We ran HSE06 on the (11-20) surface of CsNiBr3 (P63/mmc) (14.8 Å film) and found that its largest single-site spin moment (m_max) is 1.650 μ_B. When a slab cut parallel to the (0001) plane of Co2Se3 (approximately 10 Å thick, with Mn on the outermost Co sites) is calculated with r2SCAN (remark: doubtful: a label or description may not fit the structure that was computed), the largest single-site spin moment (m_max) is 3.296 μ_B. When a neutral P vacancy (V_P) in SrLaPSe (R3m) (28-atom simulation cell) is calculated with PBEsol (remark: doubtful), the largest single-site spin moment (m_max) is 0.017 μ_B. We ran PBEsol on a Bi atom occupying a Cr lattice site (Bi_Cr) (site 2 of 2) in RbCrCl3 (C2/c) (substitution level 1/8) (remark: not the ground state) and found that its largest single-site spin moment (m_max) is 3.469 μ_B. When the (010) surface of FeBi2SnO6 (P21/c) (9.0 Å film) is calculated with r2SCAN, the largest single-site spin moment (m_max) is 3.437 μ_B. When Sr2Cu2CoO2Se2 (I4/mmm) is calculated with HSEsol, the largest single-site spin moment (m_max) is 2.691 μ_B. We ran r2SCAN+D3(BJ) on a neutral H vacancy (V_H) (site 1 of 3) in Be2H3BO5 (P1) (33-atom simulation cell) (remark: doubtful: the result may have an error that comes from the set-up or the analysis) and found that its largest single-site spin moment (m_max) is 0.292 μ_B. We ran PBEsol on H2CuFe2As2O10 (P-1) (remark: not the ground state; doubtful) and found that its largest single-site spin moment (m_max) is 3.816 μ_B.